DFT results

formula, space group, theory, result
TiOI, Pmmn, r2SCAN+U+rVV10, electron affinity EEA of the free-standing monolayer 4.71 eV; single-layer total magnetization 1 μB per formula unit; layer thickness between outermost atomic planes 5.91 Å; lattice strain on going from bulk to free-standing monolayer 0.0 %; interlayer d-spacing of the bulk 9.16 Å; shortest interatomic distance between layers 4.20 Å
MoOF, #12, r2SCAN+U+rVV10, electron affinity EEA of the free-standing monolayer 2.60 eV; single-layer total magnetization 3 μB per formula unit; layer thickness between outermost atomic planes 1.90 Å; interlayer d-spacing of the bulk 3.89 Å; shortest interatomic distance between layers 2.84 Å